Crystal  Case  Method  Remark  Result
bare Co(0001)  S atom (bonded to H and C, and to 2 Co of the surface) of intact adsorbed EtSH, coverage 1.19 per nm²  r2SCAN on r2SCAN+rVV10 geometries  at best metastable, as a reacted form is lower  Bader charge of S (ground state) -0.09 e; Bader charge of S (with the core hole, counting its charge) -0.26 e; adsorbate's gain of Bader electrons with the core hole (which overstates the charge transfer) 0.76
(101) surface of α-cristobalite SiO2 with a single-silanol density of 4.9 nm⁻²  C atom (in C2H4O; bonded to H, O and C, and to O of the surface) of reacted MeCHO (turned into C2H5O2 (with OH from the slab, on Si)), coverage = 0.61/nm2  r2SCAN ΔSCF on r2SCAN+rVV10 geometries  its lab check passed, but had no case like this; other products may be lower  core-level C 1s binding energy (from the vacuum level of the adsorbate-free surface, calibrated to one measured line) 293.89 eV
abstraction NbF5(g) + SiCl3(g) → NbF4(g) + SiCl3F(g)  -  ωB97M-V//ωB97X-D3(BJ)  -  Eckart tunneling factor at the highest transition state (100 °C) 1; Eckart tunneling factor at the highest transition state (200 °C) 1; Eckart tunneling factor at the highest transition state (300 °C) 1; Eckart tunneling factor at the highest transition state (400 °C) 1
H_i defect in amorphous In-Zn oxide, cation ratio In:Zn = 1:2  156-atom cell, configuration 2, Fermi energy at the conduction band edge, ½H2 reference  HISS  a learned potential made the glass; the activation energy is too high, to judge by measurements; corrected for the glass's own relaxation  lowest formation energy plus long-range migration barrier (charge +1) 0.33 eV
amorphous SiC:H dielectric whose H atomic fraction is 42% (represented by Si40C44H60)  one Cl2 molecule  r2SCAN+rVV10  not checked against measurements; the glass is a bond-switching model; for the intact gas, which may also react with the glass  solution energy at the lowest site (from the free gas, negative if bound, median over 3 cells) -0.26 eV; solution energy at the lowest site with zero-point energy (from the free gas, negative if bound, median over 3 cells) -0.23 eV
an isolated pair of neutral H and Ru atoms  lowest electronic state found, spin-unrestricted  scalar-relativistic MP2  unlike r2SCAN's  net number of unpaired spins (0.05 Å apart) 1; net number of unpaired spins (0.07 Å apart) 1; net number of unpaired spins (0.1 Å apart) 1; net number of unpaired spins (0.125 Å apart) 1; net number of unpaired spins (0.15 Å apart) 1; net number of unpaired spins (0.2 Å apart) 1
SiO2 on (1-100)-oriented GaN  O atom (bonded to 2 Si at 1.60 to 1.61 Å with an angle of 147°; 5.7 Å into the amorphous SiO2 from the interface) in a stack  hybrid DFT (HSE06)  one small model of the interface  intrinsic-atomic-orbital (IAO) charge of O (ground state) -0.93 e
amorphous indium gallium zinc oxide with an atomic ratio of In:Ga:Zn = 4:2:3  Ga atom (bonded to 4 O; 2.79 Å from the defect) at interstitial H (charge +1; as a hydroxyl; nearest metals In at 2.6 Å, In at 2.6 Å, In at 2.7 Å, Ga at 2.8 Å and In at 3.0 Å)  DFT (r2SCAN)  such values missed their lab check; a learned potential made the glass  quadrupole coupling C_Q of ⁷¹Ga -4.9 MHz; field-gradient asymmetry η 0.49
the aqueous cleavage of the Ge-O bond of Ge(OH)3-OSiH3 (a cluster model of SiGe's oxide) by HF2⁻  3 further explicit waters, etchant at 1 mol/L, associative path  B3LYP-D4/C-PCM  this method missed its lab check  Gibbs energy rise at 25 °C (between the two points that set ωB97M-V's barrier) 36.5 kJ/mol
InGaZnO4 in a low-density amorphous state at 5.24 g/cm³  O atom (neighbours Zn at 2.01 Å (which has 4 O), Zn at 2.01 Å (4 O), In at 2.15 Å (6 O), In at 2.24 Å (6 O); 2.38 Å from the defect) at an O vacancy (charge +2; the missing O was bonded to 2 In and 1 Zn; nearest metals In at 2.0 Å, In at 2.1 Å, Zn at 2.3 Å, Ga at 3.1 Å and Zn at 3.2 Å), broadened by 1 eV, energy scale aligned to the experimental peak of ZnO  LAK with a full core hole on r2SCAN geometries  such values missed their lab check; a learned potential made the glass; includes a lasting rearrangement of the glass  onset of the O K-edge absorption (where the cross-section reaches 0.25 Mb) 531.76 eV; centroid of the O K-edge absorption (over 528 to 548 eV) 538.17 eV; peak energy of the O K-edge absorption (1st of 2 peaks) 533.6 eV; peak energy of the O K-edge absorption (2nd of 2 peaks) 537.4 eV
aqueous cleavage of the In-O bond of [In(OH)3-OSi(OH)3]⁻ (a cluster model of a silicate of In) by acid hydrolysis with H3O⁺  3 extra explicit H2O, [etchant] = 1 M, hydrolysis pathway  ωB97M-V/C-PCM//B3LYP-D4  this method missed its lab check; the change with temperature is unreliable; the metal has fewer neighbors than in many solids, so may react far more easily than its film; the metal may hold too few waters; ωB97M-V's barriers on metals are below measured ones; forms with a further bridge, which can be much lower, were left out  log10 of the Eyring rate per bond in s⁻¹ (80 °C, 1 mol/L of etchant) 5.7; log10 of the Eyring rate per bond in s⁻¹ (160 °C, 1 mol/L of etchant) 6.9
clean TiN(100) surface  reaction Mo(NtBu)2(NMe2)2 → Mo(NtBu)2(NMe2)* + NMe2* (Mo(NtBu)2(NMe2)2 = bis(tert-butylimido)bis(dimethylamido)molybdenum) at a full inhibitor layer of 3-hexyne (bound by hexyne → C6H9* + ½ H2; 2.8 per nm²), less one molecule per cell,, supercell area of 1.78 nm²  r2SCAN+rVV10  not checked against measurements; a product has no bond to the surface, and might desorb  reaction energy (from the separated reactants to the adsorbed products) -0.38 eV
monoclinic hafnium oxide  (Ti(Hf)–N(i)) defect complex, ground-state configuration in each charge state  hybrid DFT (HSE06)  the supercell may bias an open shell's anisotropy; not checked against measurements  change in formation energy at a hydrostatic volume change of -1.5% (charge +2, Fermi level at the valence band top) -25 meV; change in formation energy at a hydrostatic volume change of +1.5% (charge +2, Fermi level at the valence band top) -5 meV; change in formation energy at -2% biaxial strain in the (001) plane (charge +2, Fermi level at the valence band top) -29 meV; change in formation energy at +2% biaxial strain in the (001) plane (charge +2, Fermi level at the valence band top) -87 meV; change in formation energy at -1% strain under uniaxial stress along [100] (charge +2, Fermi level at the valence band top) -31 meV; change in formation energy at +1% strain under uniaxial stress along [100] (charge +2, Fermi level at the valence band top) 28 meV
SiMe3F adsorbed on amorphous Al2O3 with 7.2 OH per nm²  molecular adsorbate, areal density 0.90 nm⁻²  r2SCAN+rVV10  not checked against measurements; one small patch, and a learned potential made the glass; the surface is metastable, as it has a lower form  adsorption energy (negative if bound) -0.83 eV
silicon nitride (Si3N4)  N primary knock-on atom (PKA), β-Si3N4 type, primary knock-on atom on a 3-fold axis with 3 bonds to Si, simulation cell of 182 atoms at 0 K, initial velocity along [0.03 -0.27 0.24 1], at 41° to the vector to a bonded neighbour, aimed 0.9 Å off the N atom 2.7 Å ahead, one run at a recoil energy of 17.2 eV  r2SCAN molecular dynamics  -  potential energy over the perfect crystal's (at 293.1 fs) 11.02 eV
amorphous gallium zinc oxide with an atomic Ga:Zn ratio of 5:1  O atom (bonded to 2 Ga and 1 Zn at 1.82 to 2.05 Å) (the higher in coupling of 2 such), pristine structure from quench run 2  HSE06 on r2SCAN geometries  such values missed their lab check; a learned potential made the glass  quadrupole coupling C_Q of ¹⁷O 6.25 MHz